With an optimally tuned hybrid (PBE-based, with a spin-orbit correction), we obtain for anti-CdCl2-type Cs2O (R-3m) a calculated excess of the least direct gap over the band gap, by the optimally tuned hybrid of 0.62 eV.
With an optimally tuned hybrid (PBE-based, with a spin-orbit correction), we obtain for spinel Y2MgTe4 a calculated excess of the least direct gap over the band gap, by the optimally tuned hybrid of 0.00 eV.
Calculations on Ba2Ca(O2)3 (C2/c) with an optimally tuned hybrid (PBE-based, with a spin-orbit correction) yield a calculated excess of the least direct gap over the band gap, by the optimally tuned hybrid of 0.04 eV.
With an optimally tuned hybrid (PBE-based, with a spin-orbit correction), we obtain for Na2Tl2OBr2 (I4/mmm) a calculated excess of the least direct gap over the band gap, by the optimally tuned hybrid of 0.05 eV.
Calculations on BIBO (BiB3O6) with an optimally tuned hybrid (PBE-based, with a spin-orbit correction) yield a calculated excess of the least direct gap over the band gap, by the optimally tuned hybrid of 0.29 eV.